Calculated properties

1. Ca6TeS5 (C2/m, No. 12): hybrid DFT (HSE06) BTE-calculated a-axis lattice thermal conductivity κL at T = 300 K at the HSE06 level 4.57 W m-1 K-1, lattice thermal conductivity along the b axis at 300 K from the Boltzmann transport equation with HSE06 4.40 W m-1 K-1, lattice thermal conductivity along the c axis at 300 K (BTE, HSE06) 5.05 W m-1 K-1, phonon mean free path at 50% cumulative lattice thermal conductivity at 300 K (BTE, HSE06) 43.2 nm, average lattice thermal conductivity without isotope scattering at 300 K from the Boltzmann transport equation using HSE06 4.70 W m-1 K-1, fractional four-phonon scattering rate Γ4/Γ_tot of heat-carrying phonons at 300 K from the HSE06 Boltzmann transport equation (BTE) 8.4 %
2. calcium iron oxide (CaFe3O5) (Cmcm, No. 63): hybrid DFT (HSE06) (remark: without scattering by spins) BTE-calculated a-axis lattice thermal conductivity κL at T = 300 K at the HSE06 level 6.70 W m-1 K-1, lattice thermal conductivity along the b axis at 300 K from the Boltzmann transport equation with HSE06 4.33 W m-1 K-1, lattice thermal conductivity along the c axis at 300 K (BTE, HSE06) 3.72 W m-1 K-1, average lattice thermal conductivity without isotope scattering at 300 K from the Boltzmann transport equation using HSE06 4.93 W m-1 K-1, largest principal value of the lattice thermal conductivity tensor at 300 K (HSE06, phonon BTE) 6.70 W m-1 K-1
3. gallium tin telluride (Ga2SnTe) (I-42d, No. 122): hybrid DFT (HSE06) BTE-calculated a-axis lattice thermal conductivity κL at T = 300 K at the HSE06 level 8.72 W m-1 K-1, lattice thermal conductivity along the b axis at 300 K from the Boltzmann transport equation with HSE06 8.72 W m-1 K-1, lattice thermal conductivity along the c axis at 300 K (BTE, HSE06) 7.67 W m-1 K-1, phonon mean free path at 50% cumulative lattice thermal conductivity at 300 K (BTE, HSE06) 189.2 nm, average lattice thermal conductivity without isotope scattering at 300 K from the Boltzmann transport equation using HSE06 8.50 W m-1 K-1, fractional four-phonon scattering rate Γ4/Γ_tot of heat-carrying phonons at 300 K from the HSE06 Boltzmann transport equation (BTE) 12.0 %
4. Ni3TeO6 (nickel orthotellurate) (R3, No. 146): hybrid DFT (HSE06) (remark: without scattering by spins) BTE-calculated a-axis lattice thermal conductivity κL at T = 300 K at the HSE06 level 11.98 W m-1 K-1, lattice thermal conductivity along the b axis at 300 K from the Boltzmann transport equation with HSE06 11.98 W m-1 K-1, lattice thermal conductivity along the c axis at 300 K (BTE, HSE06) 11.82 W m-1 K-1, average lattice thermal conductivity without isotope scattering at 300 K from the Boltzmann transport equation using HSE06 12.12 W m-1 K-1, largest principal value of the lattice thermal conductivity tensor at 300 K (HSE06, phonon BTE) 11.98 W m-1 K-1
5. Zn4OTe3 (P-43m, No. 215): hybrid DFT (HSE06) BTE-calculated a-axis lattice thermal conductivity κL at T = 300 K at the HSE06 level 3.06 W m-1 K-1, lattice thermal conductivity along the b axis at 300 K from the Boltzmann transport equation with HSE06 3.06 W m-1 K-1, lattice thermal conductivity along the c axis at 300 K (BTE, HSE06) 3.06 W m-1 K-1, phonon mean free path at 50% cumulative lattice thermal conductivity at 300 K (BTE, HSE06) 29.0 nm, average lattice thermal conductivity without isotope scattering at 300 K from the Boltzmann transport equation using HSE06 3.11 W m-1 K-1, fractional four-phonon scattering rate Γ4/Γ_tot of heat-carrying phonons at 300 K from the HSE06 Boltzmann transport equation (BTE) 17.9 %
6. Ba3Ge2B6O16 (P-1, No. 2): hybrid DFT (HSE06) BTE-calculated a-axis lattice thermal conductivity κL at T = 300 K at the HSE06 level 2.46 W m-1 K-1, lattice thermal conductivity along the b axis at 300 K from the Boltzmann transport equation with HSE06 1.34 W m-1 K-1, lattice thermal conductivity along the c axis at 300 K (BTE, HSE06) 2.62 W m-1 K-1, phonon mean free path at 50% cumulative lattice thermal conductivity at 300 K (BTE, HSE06) 16.2 nm, average lattice thermal conductivity without isotope scattering at 300 K from the Boltzmann transport equation using HSE06 2.15 W m-1 K-1, fractional four-phonon scattering rate Γ4/Γ_tot of heat-carrying phonons at 300 K from the HSE06 Boltzmann transport equation (BTE) 19.8 %
7. Ga3O3N (R-3m, No. 166): hybrid DFT (HSE06) BTE-calculated a-axis lattice thermal conductivity κL at T = 300 K at the HSE06 level 14.48 W m-1 K-1, lattice thermal conductivity along the b axis at 300 K from the Boltzmann transport equation with HSE06 14.48 W m-1 K-1, lattice thermal conductivity along the c axis at 300 K (BTE, HSE06) 14.77 W m-1 K-1, phonon mean free path at 50% cumulative lattice thermal conductivity at 300 K (BTE, HSE06) 118.7 nm, average lattice thermal conductivity without isotope scattering at 300 K from the Boltzmann transport equation using HSE06 14.69 W m-1 K-1, fractional four-phonon scattering rate Γ4/Γ_tot of heat-carrying phonons at 300 K from the HSE06 Boltzmann transport equation (BTE) 8.5 %
8. magnesium chromium vanadium oxide (MgCrVO4) (Imma, No. 74): hybrid DFT (HSE06) (remark: without scattering by spins) BTE-calculated a-axis lattice thermal conductivity κL at T = 300 K at the HSE06 level 29.11 W m-1 K-1, lattice thermal conductivity along the b axis at 300 K from the Boltzmann transport equation with HSE06 36.06 W m-1 K-1, lattice thermal conductivity along the c axis at 300 K (BTE, HSE06) 35.18 W m-1 K-1, average lattice thermal conductivity without isotope scattering at 300 K from the Boltzmann transport equation using HSE06 33.80 W m-1 K-1, largest principal value of the lattice thermal conductivity tensor at 300 K (HSE06, phonon BTE) 36.06 W m-1 K-1
9. GaGeO3 (P-31m, No. 162): hybrid DFT (HSE06) BTE-calculated a-axis lattice thermal conductivity κL at T = 300 K at the HSE06 level 43.95 W m-1 K-1, lattice thermal conductivity along the b axis at 300 K from the Boltzmann transport equation with HSE06 43.95 W m-1 K-1, lattice thermal conductivity along the c axis at 300 K (BTE, HSE06) 23.43 W m-1 K-1, phonon mean free path at 50% cumulative lattice thermal conductivity at 300 K (BTE, HSE06) 276.0 nm, average lattice thermal conductivity without isotope scattering at 300 K from the Boltzmann transport equation using HSE06 38.01 W m-1 K-1, fractional four-phonon scattering rate Γ4/Γ_tot of heat-carrying phonons at 300 K from the HSE06 Boltzmann transport equation (BTE) 3.7 %
10. zinc-blende GaP (F-43m): hybrid DFT (HSE06) BTE-calculated a-axis lattice thermal conductivity κL at T = 300 K at the HSE06 level 106.43 W m-1 K-1, lattice thermal conductivity along the b axis at 300 K from the Boltzmann transport equation with HSE06 106.43 W m-1 K-1, lattice thermal conductivity along the c axis at 300 K (BTE, HSE06) 106.43 W m-1 K-1, phonon mean free path at 50% cumulative lattice thermal conductivity at 300 K (BTE, HSE06) 800.7 nm, average lattice thermal conductivity without isotope scattering at 300 K from the Boltzmann transport equation using HSE06 118.36 W m-1 K-1, fractional four-phonon scattering rate Γ4/Γ_tot of heat-carrying phonons at 300 K from the HSE06 Boltzmann transport equation (BTE) 15.3 % [experimental value: thermal conductivity 110 W/(m K) (298 K, undoped), thermal conductivity 77 W/(m K) (zincblende, 298 K)]
11. Cd3BeSe4 (I-42m): hybrid DFT (HSE06) BTE-calculated a-axis lattice thermal conductivity κL at T = 300 K at the HSE06 level 5.83 W m-1 K-1, lattice thermal conductivity along the b axis at 300 K from the Boltzmann transport equation with HSE06 5.83 W m-1 K-1, lattice thermal conductivity along the c axis at 300 K (BTE, HSE06) 5.32 W m-1 K-1, phonon mean free path at 50% cumulative lattice thermal conductivity at 300 K (BTE, HSE06) 116.5 nm, average lattice thermal conductivity without isotope scattering at 300 K from the Boltzmann transport equation using HSE06 5.81 W m-1 K-1, fractional four-phonon scattering rate Γ4/Γ_tot of heat-carrying phonons at 300 K from the HSE06 Boltzmann transport equation (BTE) 17.0 %
12. bismuth magnesium oxide (Bi4MgO9) (P2/c, No. 13): hybrid DFT (HSE06) BTE-calculated a-axis lattice thermal conductivity κL at T = 300 K at the HSE06 level 1.10 W m-1 K-1, lattice thermal conductivity along the b axis at 300 K from the Boltzmann transport equation with HSE06 1.22 W m-1 K-1, lattice thermal conductivity along the c axis at 300 K (BTE, HSE06) 1.38 W m-1 K-1, phonon mean free path at 50% cumulative lattice thermal conductivity at 300 K (BTE, HSE06) 3.4 nm, average lattice thermal conductivity without isotope scattering at 300 K from the Boltzmann transport equation using HSE06 1.23 W m-1 K-1, fractional four-phonon scattering rate Γ4/Γ_tot of heat-carrying phonons at 300 K from the HSE06 Boltzmann transport equation (BTE) 12.5 %